Within r2SCAN, Mo₂Nb₃Ti₂ [#12] is found to have a DOS at the Fermi level of 1.13 per eV per atom.
Within r2SCAN+rVV10, CuO₂F [#20] is found to have a DOS at the Fermi level of 0.12 per eV per atom.
Pd₆La₂Ge [#12] was studied in r2SCAN, where its DOS at the Fermi level equals 0.55 per eV per atom.
AuAgPdMg [#216] was studied in r2SCAN, where its DOS at the Fermi level equals 0.31 per eV per atom.
SnPd₂Sr₅ [#140] was studied in r2SCAN, where its DOS at the Fermi level equals 0.58 per eV per atom.
TiScAs [#139] was studied in r2SCAN, where its DOS at the Fermi level equals 0.55 per eV per atom.
SnIn₂Zn₂ [#127] was studied in r2SCAN, where its DOS at the Fermi level equals 0.42 per eV per atom.
Within r2SCAN, GaCo₈Hf₃ [#160] is found to have a DOS at the Fermi level of 0.87 per eV per atom.